Simulation summary

niobium(IV) oxide (NbO2) (P4_2/mnm, no. 136) (on the lattice of VO2) was studied in DFT-PBEsol, where its mean distance to the nearest neighbour equals 1.876 Å and its mean distance from the Nb site to its 6 nearest neighbours equals 1.923 Å. Within DFT-PBE, C3 Nb2 Ta1 (P-6m2, no. 187) (on the lattice of TaNb2N3) is found to have a mean distance to the nearest neighbour of 2.235 Å and a mean distance from the C site to its 6 nearest neighbours of 2.236 Å. Within DFT-PBEsol, an ultrathin sheet of Bi3 Te6 Ti1 is found to have a mean distance to the nearest neighbour of 2.918 Å, a height between the outermost atoms of 7.304 Å, a lattice constant a of 4.194 Å, a lattice constant b of 7.480 Å and a mean distance from the Ti site to its 6 nearest neighbours of 2.845 Å. Within DFT (LDA), Au2ZnSnO4 (P-3m1) (remark: doubtful) is found to have a mean distance to the nearest neighbour of 2.042 Å and a lattice constant c of 12.40 Å. Ag4 Ni1 Pd1 Sn2 (P-4m2, no. 115) (+3% shear strain between [001] and [110]) was studied in DFT-PBEsol, where its mean distance to the nearest neighbour equals 2.724 Å, its shortest distance from Ag to its first shell of neighbours equals 2.750 Å and its longest distance from Ag to its first shell of neighbours equals 3.048 Å. cubic scandium sesquioxide (+3.38% shear strain between [001] and [110]) was studied in DFT-PBE, where its mean distance to the nearest neighbour equals 2.094 Å, its shortest distance from Sc to its first shell of neighbours equals 2.068 Å and its longest distance from Sc to its first shell of neighbours equals 2.204 Å. Within DFT (LDA), Ag4 Ga1 La2 Pb1 (R-3m, no. 166) (+1.8% shear strain between [1-100] and [0001]) is found to have a mean distance to the nearest neighbour of 2.903 Å, a shortest distance from Pb to its first shell of neighbours of 3.121 Å and a longest distance from Pb to its first shell of neighbours of 3.476 Å. C1 N1 Ti2 (R-3m, no. 166) (+3% biaxial strain in the (0001) plane, other dimensions held) was studied in DFT-r2SCAN, where its mean distance to the nearest neighbour equals 2.182 Å, its shortest distance from Ti to its first shell of neighbours equals 2.178 Å and its longest distance from Ti to its first shell of neighbours equals 2.193 Å. Mg1 O4 Zn3 (P3m1, no. 156) (on the lattice of CdZn3O4) was studied in DFT-PBE, where its mean distance to the nearest neighbour equals 2.051 Å and its mean distance from the Mg site to its 4 nearest neighbours equals 2.047 Å. ScCu2InO4 (P-3m1) (-3% biaxial strain in the (0001) plane, other dimensions held) was studied in DFT-PBE, where its mean distance to the nearest neighbour equals 1.903 Å, its shortest distance from Cu to its first shell of neighbours equals 1.820 Å and its longest distance from Cu to its first shell of neighbours equals 1.837 Å. MoWO5 (Amm2) (on the lattice of TiWO5) was studied in DFT-PBEsol, where its mean distance to the nearest neighbour equals 1.891 Å and its mean distance from the Mo site to its 5 nearest neighbours equals 1.919 Å. Within DFT-PBEsol, an ultrathin sheet of S1 Se1 Sn2 Te4 Zr1 is found to have a mean distance to the nearest neighbour of 2.736 Å, a height between the outermost atoms of 4.059 Å, a lattice constant a of 3.786 Å, a lattice constant b of 20.98 Å and a mean distance from the Zr site to its 6 nearest neighbours of 2.799 Å. Sn3STe2 (I4/mmm) (on the lattice of Ge3STe2) was studied in DFT-r2SCAN, where its mean distance to the nearest neighbour equals 2.802 Å and its mean distance from the Sn site to its 6 nearest neighbours equals 2.908 Å. Within DFT-PBE, Cd1 Mg5 O6 (C2/m, no. 12) (on the lattice of Mg5ZnO6) is found to have a mean distance to the nearest neighbour of 2.086 Å and a mean distance from the Cd site to its 6 nearest neighbours of 2.258 Å. wurtzite InP (P63mc) (+4.5% uniaxial strain along [0001], other dimensions held) was studied in DFT-PBE, where its mean distance to the nearest neighbour equals 2.603 Å, its shortest distance from P to its first shell of neighbours equals 2.603 Å and its longest distance from P to its first shell of neighbours equals 2.663 Å. Within DFT-PBEsol, ScGaO3 (R3c) (on the lattice of InGaO3) is found to have a mean distance to the nearest neighbour of 1.984 Å and a mean distance from the Sc site to its 6 nearest neighbours of 2.135 Å. Al1 As6 Ga3 In2 (P3m1, no. 156) (+1% biaxial strain in the (0001) plane, other dimensions held) was studied in DFT-PBEsol, where its mean distance to the nearest neighbour equals 2.492 Å, its shortest distance from As to its first shell of neighbours equals 2.454 Å and its longest distance from As to its first shell of neighbours equals 2.638 Å. Within DFT-PBE, Ga3 In1 Sb4 (Pmm2, no. 25) (+3.6% shear strain between [001] and [100]) is found to have a mean distance to the nearest neighbour of 2.702 Å, a shortest distance from Ga to its first shell of neighbours of 2.682 Å and a longest distance from Ga to its first shell of neighbours of 2.732 Å. Au2ZnSnTe4 (I-42m) (+1.12% shear strain between [110] and [001]) was studied in DFT-PBEsol, where its mean distance to the nearest neighbour equals 2.686 Å, its shortest distance from Te to its first shell of neighbours equals 2.650 Å and its longest distance from Te to its first shell of neighbours equals 2.846 Å. Within DFT-PBEsol, rutile GeO2 (P42/mnm) (+3.38% shear strain between [110] and [001]) is found to have a mean distance to the nearest neighbour of 1.873 Å, a shortest distance from Ge to its first shell of neighbours of 1.861 Å and a longest distance from Ge to its first shell of neighbours of 1.918 Å. Within DFT-r2SCAN, CsRbPdIBr5 (Imm2) (+4.5% shear strain between [010] and [100]) is found to have a mean distance to the nearest neighbour of 2.798 Å, a shortest distance from Br to its first shell of neighbours of 2.495 Å and a longest distance from Br to its first shell of neighbours of 2.531 Å. Within DFT-PBEsol, CaCdPb (P-62m) (+2% uniaxial strain along [1-100], other dimensions held) is found to have a mean distance to the nearest neighbour of 3.077 Å, a shortest distance from Ca to its first shell of neighbours of 3.291 Å and a longest distance from Ca to its first shell of neighbours of 4.030 Å. Al2 O6 Sr1 Zr1 (R32, no. 155) (on the lattice of BaAl2ZrO6) was studied in DFT-PBE, where its mean distance to the nearest neighbour equals 2.012 Å and its mean distance from the Sr site to its 12 nearest neighbours equals 2.742 Å. Within DFT-PBEsol, C4 Dy1 La1 Ni2 (Amm2, no. 38) (+2.4% biaxial strain in the (001) plane, other dimensions held) is found to have a mean distance to the nearest neighbour of 1.853 Å, a shortest distance from Ni to its first shell of neighbours of 1.963 Å and a longest distance from Ni to its first shell of neighbours of 2.001 Å. An ultrathin sheet of Re2 S6 W1 was studied in DFT-PBEsol, where its mean distance to the nearest neighbour equals 2.392 Å, its height between the outermost atoms equals 3.215 Å, its lattice constant a equals 5.334 Å and its mean distance from the Re site to its 6 nearest neighbours equals 2.390 Å. Al3 N6 Sc1 Y2 (P3m1, no. 156) (on the lattice of ScIn2Al3N6) was studied in DFT-PBEsol, where its mean distance to the nearest neighbour equals 1.963 Å and its mean distance from the Y site to its 4 nearest neighbours equals 2.148 Å. Sb4 Se3 Te3 (C2/m, no. 12) (+4.5% shear strain between [010] and [100]) was studied in rev-vdW-DF2, where its mean distance to the nearest neighbour equals 2.907 Å, its shortest distance from Sb to its first shell of neighbours equals 2.820 Å and its longest distance from Sb to its first shell of neighbours equals 3.162 Å. Al1 N6 Sc5 (C2/m, no. 12) (-1.5% biaxial strain in the (001) plane, other dimensions held) was studied in DFT-PBEsol, where its mean distance to the nearest neighbour equals 2.155 Å, its shortest distance from N to its first shell of neighbours equals 2.095 Å and its longest distance from N to its first shell of neighbours equals 2.239 Å. dipotassium nickel tetrafluoride (K2NiF4) (I4/mmm, no. 139) (+1.12% shear strain between [100] and [001]) was studied in DFT-PBEsol, where its mean distance to the nearest neighbour equals 2.169 Å, its shortest distance from Ni to its first shell of neighbours equals 1.988 Å and its longest distance from Ni to its first shell of neighbours equals 1.992 Å. Within DFT-r2SCAN, Th2PtAu3 (P-6m2) (on the lattice of Th2CoAu3) is found to have a mean distance to the nearest neighbour of 2.852 Å and a mean distance from the Pt site to its 3 nearest neighbours of 2.685 Å. Within DFT-PBEsol, an ultrathin sheet of Pt1 S1 Se1 (-0.8% biaxial strain in its plane) is found to have a mean distance to the nearest neighbour of 2.422 Å, a height between the outermost atoms of 2.560 Å, a shortest distance from Pt to its first shell of neighbours of 2.398 Å and a longest distance from Pt to its first shell of neighbours of 2.471 Å. Cl2 I2 Mn1 Ni1 (Cm, no. 8) (+2.4% uniaxial strain along [001], other dimensions held) was studied in rev-vdW-DF2, where its mean distance to the nearest neighbour equals 2.580 Å, its shortest distance from Mn to its first shell of neighbours equals 2.528 Å and its longest distance from Mn to its first shell of neighbours equals 2.535 Å.